Computed values

Calculations on a Ga atom (neighbours O at 1.90, 1.94, 1.96, 1.96 and 1.98 Å; nearest metal Ga at 2.88 Å; 2.7 Å from the defect) at an O vacancy (charge +2; the missing O was bonded to 4 Ga; nearest metals Ga at 2.0 Å, Ga at 2.1 Å, Ga at 2.5 Å, Ga at 2.7 Å and Ga at 3.1 Å) in amorphous Ga2O3 with HSE06 ΔSCF on r2SCAN geometries (remark: not checked against measurements; a learned potential made the glass; without the cell's charged background, about 0.2 eV higher per unit of positive charge) yield a Ga 2p chemical shift in binding energy, referenced to the average of all Ga sites in the defect-free film of 0.19 eV.